First-principles data

DFT (PBEsol) gives the NbMo₃ (110) surface (space group Fm3̄m) (4.5 Å thick film) a N(E) within ~0.2 eV of E_F of 1.095 states/eV per atom.